First-principles data

## Y$_2$Zn$_{15}$Ga$_2$ in R-3m
DFT-r2SCAN results
elastic shear modulus: 63 GPa
E: 154 GPa

## Rh2O3(II)-type diindium trioxide
DFT-HSE06 results
theoretical energy gap: 2.48 eV
lab value: In2O3 (Ia-3): band gap = 2.7 eV

## tetragonal perovskite TiSnO$_3$
r2SCAN+U results
density: 5.37 g/cm^3
energy relative to the most stable decomposition products: 100 meV atom⁻¹

## Zn2ZrTiN4 in Pmc21
DFT-r2SCAN results
remark: without LO-TO splitting
highest Γ-point phonon frequency: 751 cm^-1

## AlSi$_3$Te$_6$ in P312
r2SCAN+D4 results
volume: 28.9 Å3/atom

## ZnIn$_3$SnN$_5$ in P2$_1$
Meep, on r2SCAN+rVV10 with the gap of HSE06 results
wire-grid extinction ratio (ER) at λ = 193 nm: 54.6 dB
transmittance of the wire-grid polariser at a wavelength of 193 nm: 28 %

## Lu$_2$Sc$_4$SiS$_5$ in Cm
DFT-r2SCAN results
density: 5.27 g/cm^3
energy relative to the most stable decomposition products: 12 meV atom⁻¹
cohesive energy: 5.60 eV per atom
N(E$_F$): 0.40 per eV per atom

## Y2CF2 in P-3m1
DFT-r2SCAN results
volume: 14.7 Å3/atom